| Crystal | Symmetry | System | Method | Remark | Result |
|---|---|---|---|---|---|
| α-quartz SiO2 | P3221 | B on Si's site next to interstitial Na, charge 0, C1 symmetry | HSE06 at r2SCAN's lattice | - | average distance between the defect B atom and 2 neighboring O atoms 1.434 Å |
| GaAs | F-43m | interstitial Cu at the Ga core of the 30° Shockley partial, Burgers vector 1/6⟨112⟩, line along ⟨110⟩, glide plane (111), core structure: glide set, with its core atoms paired along the line, one defect per 16.0 Å of line | r2SCAN | this method missed its lab check in Si; includes the potential of a charged line, which depends on the cell | defect–dislocation interaction energy, attraction counted as positive, Fermi energy 0.18 eV above the valence band edge 0.65 eV; defect–dislocation interaction energy, attraction counted as positive, Fermi energy 0.88 eV above the valence band edge 0.65 eV |